[PBEsol] KSnO3 (P4mm), +1.8% shear strain between [100] and [001]: density of states within about 0.2 eV of the Fermi energy = 0.958 states/eV per atom, strain energy per atom = 0.366 meV per atom, τ_shear = 0.397 GPa
[rev-vdW-DF2] W2N (I41/amd, No. 141), at the lattice parameters of Ta2N: density of states within about 0.2 eV of the Fermi energy = 0.635 states/eV per atom
[LDA] CoCu3 (P63/mmc, No. 194): density of states within about 0.2 eV of the Fermi energy = 1.170 states/eV per atom, spin polarisation in the vicinity of the Fermi level = -71.18 %, largest local spin magnetic moment μ_spin = 1.286 μ_B
[optB86b-vdW] Ge2Sn (P-3m1, No. 164): density of states within about 0.2 eV of the Fermi energy = 0.095 states/eV per atom
[PBEsol] Ag4PdCuSn2 (Pm), -1.5% biaxial strain in the (001) plane: density of states within about 0.2 eV of the Fermi energy = 0.305 states/eV per atom, strain energy per atom = 3.084 meV per atom, average in-plane stress (σxx + σyy)/2 (tensile > 0) = -1.719 GPa
[r2SCAN] IrPd2NiGe2 (P-4m2), +2.4% uniaxial strain along [100]: density of states within about 0.2 eV of the Fermi energy = 0.339 states/eV per atom, strain energy per atom = 2.748 meV per atom, uniaxial normal stress (compression negative) = 2.701 GPa
[PBEsol] AgAlTe2 (P-3m1): density of states within about 0.2 eV of the Fermi energy = 0.176 states/eV per atom, avg. Fermi velocity vF = 4.905 10⁵ m/s
[SCAN] MoB2 (P6/mmm, No. 191), at the lattice parameters of VB2: density of states within about 0.2 eV of the Fermi energy = 0.375 states/eV per atom, avg. Fermi velocity vF = 7.934 10⁵ m/s